Simulation summary

Sc2Co12P7 (space group P-6), neutral Sc vacancy (18-fold site), 42-atom cell by PBEsol (remark: doubtful: the average over energy may be far from the value at the Fermi level itself, and can even change the other way) => density of states within about 0.4 eV of the Fermi level 0.705 states/eV per atom, spin polarisation near the Fermi level -0.90 %
TiSnS2Se2 (space group Cm, No. 8), neutral tin vacancy (next to 4 S and 2 Se), 36-atom cell by HISS => density of states within about 0.4 eV of the Fermi level 0.026 states/eV per atom
Mg-Pt-Ag compound Mg2Pt9Ag (space group P4/mmm, No. 123) by HSE06 => density of states within about 0.4 eV of the Fermi level 0.622 states/eV per atom
Ag-Cu compound Ag4Cu (space group P4/mmm, No. 123), (101) surface, 8.4 Å film by PBEsol => density of states within about 0.2 eV of the Fermi level 0.337 states/eV per atom